{"formula": "S substituting for Ni at the Σ11 (113)[1-10] symmetric tilt grain boundary in fluorite NiSi2", "case": "substituting for Ni 0.7 Å from the boundary plane, one solute atom per 0.72 nm²", "xc": "r2SCAN", "remark": "not checked against measurements; the solute relaxes over 1 Å off that site", "solute segregation energy, referenced to a substitutional site in bulk NiSi2 (negative values favour segregation) [eV]": -1.98}